Calculated properties

formula & case & functional & remark & result \\
\hline
uncovered (111) face of platinum & C atom (in C12H9Co2O6; bonded to O and Co, and to Pt of the surface; one of 4 alike) of reacted dicobalt hexacarbonyl tert-butylacetylene (split into C12H9Co2O6 (on Pt) and H (on Pt)), coverage = 0.94/nm2 & r²SCAN+rVV10 & other products may be lower & d(C–O) 1.17 Å; d(C–Co) 1.88 Å; interatomic distance of the C-Pt bond (adsorbate to substrate) 1.99 Å; z − z(top heavy atom of the adsorbate-free surface) 2.1 Å \\
(Li, Y)-codoped w-ZnO with Li on 8.33% and Y on 8.33% of cation sites & zero stress, single Zn40Li4Y4O48 SQS, lowest-energy unconstrained switching path found, 48 f.u. reversed & r²SCAN & not checked against measurements & switching barrier E_b 42.3 meV per formula unit \\
the aqueous equilibrium [WO3(H2SiO4)]²⁻ + H4SiO4 + H2O ⇌ [WO2(H2SiO4)(H3SiO4)(OH)(H2O)]²⁻ & ligand, in any protonation state: silicate & ωB97M-V/C-PCM//B3LYP-D4 with no outer waters & not checked against measurements, and ωB97M-V/SMD's mean absolute error on binding constants is 9.3 log units & log K_eq at 25 °C 5.1 \\
aqueous reaction H2O2 + Si(OH)3(Si(GeH3)2(SiH3)) → H2O + Si(OH)3(OSi(GeH3)2(SiH3)) & 1 molar in pure water, molecules treated as undissociated, explicit solvent omitted & DLPNO-CCSD(T)/CBS//B3LYP-D4 plus ωB97M-V/SMD solvation & checked against only a few measurements & reaction Gibbs energy Δ_rG at 25 °C -522.4 kJ mol⁻¹ \\
OH-covered a-SiO2 with 4.1 OH sites per nm² & reaction O-H* + O-Ti(C5Me5)(OMe)2* → (O)2Ti(C5Me5)(OMe)* + MeOH (later ligand exchange; following O-H* + Ti(C5Me5)(OMe)3 → O-Ti(C5Me5)(OMe)2* + MeOH; the grafted Ti is bonded to one O of the surface), in-plane supercell area of 1.45 nm² & rev-vdW-DF2//r²SCAN+rVV10 & r2SCAN+rVV10 missed its lab check on barriers; may be largely strain; one patch of a glass that a learned potential made & barrier height ΔE‡ 1.04 eV; reverse barrier from the adsorbed products 0.16 eV \\
glassy Y2O3 & reaction Y-O + HCl → Y-Cl + H-O of one molecule with one Y-O bond, low-product bond of 2.27 Å, the attacked Y in 7-fold O coordination, the leaving O in 4-fold Y coordination at 93°, 123° and 133° to the bond & rev-vdW-DF2 on r²SCAN+rVV10 geometries & the same calculation in r2SCAN+rVV10 missed its lab check on reaction energies; a learned potential made the glass; other bonds change too; the search is unsure in glasses with a metal; the molecule falls apart with no barrier; the attacked bond doesn't fully break; includes a lasting rearrangement of the glass; includes a settling of the glass itself & product-state energy with the free molecule plus empty glass as the zero of energy (negative = more stable) -1.96 eV \\
free-standing (-111) slab of monoclinic (P21/c) Hf0.5Zr0.5O2 with 6 cation layers & Hf and Zr in alternate planes, with 2 H2O taken up on each face, doped with 1 Ti for Hf per 44 Å² cell, dopants in the second cation layer at the face with the higher vacuum level before doping & LDA on r²SCAN+rVV10 geometries & not checked against measurements & energy to dissolve rutile TiO2 in the host and precipitate monoclinic HfO2 0.314 eV per Ti \\
hydroxylated wurtzite ZnO(0001), with 5.6 bridging OH per nm² & ordered monolayer of the silanetriol C10H7F17O3Si (O-H* + R-Si(OH)3 → O-Si(OH)2R* + H2O, R = 1H,1H,2H,2H-perfluorodecyl), 2.77 × 10¹⁴ molecules/cm², 1 per cell & rev-vdW-DF2 & the polar slab has an unscreened field; the silanes aren't cross-linked; protons moved, so the layer isn't quite the equation's product; includes a rearrangement of the surface & number of gauche dihedrals in the tail chains 0 per cell; average number of bonds to the surface 3 per molecule; adsorbate–surface Si–O bond length 1.64 Å; mean bonding distance between oxygen in the molecule and zinc in the surface 2.01 Å \\